At the r2SCAN+rVV10, averaged at 300 K level, InGaS3 (P-3m1) shows a mean hole effective mass m_h* of 1.75 m₀.
According to r2SCAN+rVV10, averaged at 300 K, GaPSeS3 (P21/c) has a mean hole effective mass m_h* of 2.16 m₀.
According to r2SCAN+rVV10, averaged at 300 K, CaGaSnH (P3m1) has a mean hole effective mass m_h* of 0.16 m₀.
According to r2SCAN+rVV10, averaged at 300 K, 2H-WTe2 has a mean hole effective mass m_h* of 0.69 m₀.
At the r2SCAN, averaged at 300 K level, InOI (Pmmn) shows a mean hole effective mass m_h* of 1.00 m₀.
At the r2SCAN, averaged at 300 K level, BiF5 (I4/m) shows a mean hole effective mass m_h* of 16.29 m₀.
According to r2SCAN+rVV10, averaged at 300 K, RbMnBi (P4/nmm) has a mean hole effective mass m_h* of 0.76 m₀.
At the r2SCAN+rVV10, averaged at 300 K level, CsTlI3 (R-3) shows a mean hole effective mass m_h* of 0.62 m₀.